Computed values

Task: estimate the r2SCAN+rVV10 result for AlMeCl2 adsorbed on bare Ru(0001) (non-dissociative adsorption, θ = 0.99 nm⁻²) (remark: at best metastable, as a reacted form is lower in r2SCAN+rVV10).
Answer: shortest bond from adsorbate Al to surface Ru 2.54 Å, shortest bond from adsorbate Cl to surface Ru 2.46 Å, largest change in Al-Cl bond length on adsorption 0.224 Å, largest change in Al-C bond length on adsorption 0.024 Å and largest change in C-H bond length on adsorption 0.003 Å

Q: What does rev-vdW-DF2 give for Al(EtCp)Cl adsorbed on Al-terminated RuAl(100)?
A: The shortest bond from adsorbate Al to surface Ru is 2.39 Å, the shortest bond from adsorbate Al to surface Al is 2.78 Å, the shortest bond from adsorbate Cl to surface Al is 2.46 Å, the longest C-C bond length within the adsorbate is 1.53 Å, the Al-C bond length within the adsorbate is 2.18 Å and the Al-Cl bond length within the adsorbate is 2.34 Å.